| Compound | Space group | Functional | Largest site-resolved magnetic moment [Bohr magnetons] | μ$_{0M}$ [T] | Spin polarization ratio at the Fermi energy (absolute value) [%] | E(lowest non-FM order) − E(FM) [meV per magnetic atom] |
|---|---|---|---|---|---|---|
| NiMnAs | Pnma, No. 62 | DFT-r2SCAN | 3.92 | 1.12 | 78 | 8.6 |